Within r2SCAN-D4//ωB97X-D3(BJ), the gas-phase reaction MoH2Cp2 + Si(NH2)(OSiH3)3 → MoH(NHSi(OSiH3)3)Cp2 + H2 (second reactant: a molecular model of an amino group on oxide; surface modeled: silicon oxynitride) (remark: not checked against measurements) is found to have a ΔH_rxn at 298 K of 18.7 kJ mol⁻¹.
the gas-phase protolysis Ru(CH2CHCH2)2(cod) + HCOOH → Ru(CH2CHCH2)(HCOO)(cod) + CH3CHCH2 (cod: 1,5-cyclooctadiene) was studied in transition-state theory with Eckart tunneling on ωB97M-V//ωB97X-D3(BJ) (remark: this method missed its lab check on rates; part of the path wasn't followed, so the barrier may be higher; a far lower saddle may exist), where its log10 k_HPL at 100 °C (k in cm³/molecule/s) equals -20.2, its log10 k_HPL at 200 °C (k in cm³/molecule/s) equals -19.1, its log10 k_HPL at 300 °C (k in cm³/molecule/s) equals -18.3 and its log10 k_HPL at 400 °C (k in cm³/molecule/s) equals -17.7.
Within r2SCAN on r2SCAN+rVV10 geometries, the reaction Mg-O + NH3 → Mg-NH2 + H-O of one molecule with one Mg-O bond in amorphous MgSiO3 (lowest found in a search over such bonds) (remark: barely checked against measurements; a learned potential made the glass; probably about 0.2 eV too low, to judge by coupled cluster on molecules; the search is unsure in glasses with a metal; the attacked bond doesn't fully break) is found to have a transition-state energy relative to the gas-phase molecule and pristine glass of 0.27 eV.
Hafnium substituting for silicon next to carbon substituting for silicon in β-silicon nitride [P6₃/m] (charge +1, spin 1/2, about C1 symmetry, nucleus: Si with 4 N at 1.73 Å, 1.73 Å from the atom with the most spin) was studied in DD-PBE0 on HSE06 geometries, where its net unpaired spin inside the atomic Voronoi polyhedron equals 0.008 electrons.
Within rev-vdW-DF2 on r2SCAN+rVV10 geometries, the reaction Si-O + HCl → Si-Cl + H-O of one molecule with one Si-O bond in amorphous SiO2 of low density (at one 1.62 Å bond picked for a low transition state, with the attacked Si bonded to 4 O, and the leaving O to 2 Si at an angle of 123° to the bond) (remark: not checked against measurements; the glass is a bond-switching model) is found to have a ΔE(free molecule + empty glass → pre-reaction complex) of -0.33 eV.
Within G0W0@ωB97X-D3(BJ)//ωB97X-D3(BJ), gaseous Ta(tBu)Cl4 (name: (tert-butyl)tetrachlorotantalum) (remark: not checked against measurements) is found to have an ionization energy of occupied level 7, counted from the highest, degenerate levels grouped of 13.0 eV, an ionization energy of occupied level 8, counted from the highest, degenerate levels grouped of 13.5 eV, an ionization energy of occupied level 9, counted from the highest, degenerate levels grouped of 13.6 eV, an ionization energy of occupied level 10, counted from the highest, degenerate levels grouped of 14.2 eV, an ionization energy of occupied level 11, counted from the highest, degenerate levels grouped of 14.3 eV and an ionization energy of occupied level 12, counted from the highest, degenerate levels grouped of 15.7 eV.
Within r2SCAN+rVV10, a free-standing HfO₂ slab (parent phase: tetragonal P42/nmc, orientation: (101), cation layers: 2) (indexed on a 3.6 × 3.6 × 5.2 Å cell, with 4 × (O replaced by 2 F) on each face per 45 Å² cell) (remark: not checked against measurements; the film left that phase as it relaxed, and what it became depends on the search) is found to have an excess normal force per unit width per face along the 7.13 Å cell edge (positive in tension) of 0.68 N/m, a surface excess stress per side of the slab, at right angles to the 7.13 Å cell axis (negative if compressive) of -0.66 N/m and an excess shear stress abs(σ12) per slab surface (axis 1 along the 7.13 Å lattice vector) of 0.85 N/m.
Within LAK on r2SCAN geometries, an O atom (bonded to 3 In and 1 Zn; 3.34 Å from the defect) at an O vacancy with one H 2.8 Å away (charge -1; as H on metal; the missing O was bonded to 3 In; the metals nearest to the vacant site are In at 1.4 Å, Zn at 2.0 Å, Zn at 2.4 Å, In at 2.5 Å and Zn at 3.2 Å) in amorphous In-Zn oxide (In:Zn = 2:1) (remark: such values missed their lab check; a learned potential made the glass; the structure isn't a minimum in HSE06; it may ionize in a larger cell; metals trap two of the electrons, and in HSE06 such forms are almost never as stable as charge +1) is found to have a ¹⁷O C_Q of 1.94 MHz.